Within r2SCAN, Sc3ZnC4 (No. 71) is found to have a C44 of 91.9 GPa, a C55 of 109 GPa and a C66 of 132 GPa. Co3Ti(PO4)4 (No. 6) was studied in r²SCAN+U, where its C44 equals 54.8 GPa, its C55 equals 48.2 GPa, its C66 equals 38.3 GPa, its C15 equals -0.2 GPa, its C25 equals 2.9 GPa and its C35 equals -9.0 GPa. BaPd2Sn5 (No. 71) was studied in r2SCAN (remark: elastically unstable), where its C44 equals -0.5 GPa, its C55 equals 1.5 GPa and its C66 equals 28.9 GPa. MnPd4Au (No. 65) was studied in r2SCAN, where its C44 equals 80.1 GPa, its C55 equals 80.6 GPa and its C66 equals 81.7 GPa. Within r2SCAN, SrMg2(PO4)2 (No. 147) is found to have a C11 of 126 GPa, a C12 of 61.1 GPa, a C13 of 59.8 GPa, a C33 of 119 GPa, a C44 of 26.3 GPa and a C14 of 6.6 GPa. CuInW2O8 (C2/c) was studied in r2SCAN, where its C46 equals -7.7 GPa. Within r2SCAN, ZrRuP (No. 62) is found to have a C44 of 129 GPa, a C55 of 126 GPa and a C66 of 125 GPa. Sc6Al2N (Fm-3m) was studied in r2SCAN, where its C11 equals 131 GPa, its C12 equals 58.9 GPa and its C44 equals 71.9 GPa. Within r2SCAN, KNa2NiO2 (No. 14) is found to have a C44 of 19.2 GPa, a C55 of 10.3 GPa, a C66 of 15.1 GPa, a C15 of 1.7 GPa, a C25 of 8.8 GPa and a C35 of -4.8 GPa. WFe2Pt9 (No. 123) was studied in r2SCAN, where its C11 equals 353 GPa, its C12 equals 209 GPa, its C13 equals 209 GPa, its C33 equals 349 GPa, its C44 equals 126 GPa and its C66 equals 126 GPa. CuOF2 (No. 12) was studied in r²SCAN+rVV10, where its C44 equals 6.0 GPa, its C55 equals 14.9 GPa, its C66 equals 20.1 GPa, its C15 equals -4.6 GPa, its C25 equals 1.5 GPa and its C35 equals -4.7 GPa. Within r2SCAN, LaNiAl11 (C2/m) is found to have a C44 of 57.5 GPa, a C55 of 38.7 GPa, a C66 of 44.9 GPa, a C15 of -1.8 GPa, a C25 of -10.3 GPa and a C35 of 3.6 GPa. chalcopyrite BeSnN2 was studied in r2SCAN, where its C11 equals 254 GPa, its C12 equals 133 GPa, its C13 equals 123 GPa, its C33 equals 257 GPa, its C44 equals 136 GPa and its C66 equals 138 GPa. ordered Hf0.5Ti0.5Zn2 (No. 47) was studied in r2SCAN, where its C44 equals 83.5 GPa, its C55 equals 76.8 GPa and its C66 equals 78.6 GPa. Sc3Pd7 (No. 12) was studied in r2SCAN, where its C44 equals 75.6 GPa, its C55 equals 45.0 GPa, its C66 equals 79.3 GPa, its C15 equals 8.1 GPa, its C25 equals 9.2 GPa and its C35 equals -15.4 GPa. Pr2Co2Al (C2/c) was studied in r2SCAN, where its C11 equals 104 GPa, its C12 equals 51.4 GPa, its C13 equals 55.4 GPa, its C22 equals 81.9 GPa, its C23 equals 48.1 GPa and its C33 equals 109 GPa. Na3IrH6 (No. 62) was studied in r2SCAN, where its C44 equals 20.6 GPa, its C55 equals 17.5 GPa and its C66 equals 12.4 GPa. Sr2Pt4Al3Ge (P-4m2) was studied in r2SCAN, where its C11 equals 162 GPa, its C12 equals 62.9 GPa, its C13 equals 92.4 GPa, its C33 equals 149 GPa, its C44 equals 37.7 GPa and its C66 equals 4.0 GPa. Ca2Pd2Si (No. 43) was studied in r2SCAN, where its C44 equals 21.5 GPa, its C55 equals 35.1 GPa and its C66 equals 37.2 GPa. Sn4AsTe7 (No. 164) was studied in r²SCAN+rVV10, where its C11 equals 70.6 GPa, its C12 equals 24.8 GPa, its C13 equals 23.6 GPa, its C33 equals 40.0 GPa, its C44 equals 7.0 GPa and its C14 equals 4.5 GPa. Within r2SCAN, Sr3Au4Zn2 (No. 12) is found to have a C11 of 71.9 GPa, a C12 of 50.1 GPa, a C13 of 36.1 GPa, a C22 of 99.8 GPa, a C23 of 46.4 GPa and a C33 of 83.6 GPa. Within r2SCAN, Sc3InCN (No. 164) is found to have a C11 of 209 GPa, a C12 of 87.0 GPa, a C13 of 35.6 GPa, a C33 of 202 GPa, a C44 of 51.9 GPa and a C14 of -3.9 GPa. La4BiAs3 (No. 47) was studied in r²SCAN+rVV10, where its C11 equals 117 GPa, its C12 equals 21.0 GPa, its C13 equals 60.0 GPa, its C22 equals 154 GPa, its C23 equals 20.9 GPa and its C33 equals 118 GPa. AgPt4Se8 (No. 216) was studied in r2SCAN, where its C11 equals 82.7 GPa, its C12 equals 55.6 GPa and its C44 equals 30.6 GPa.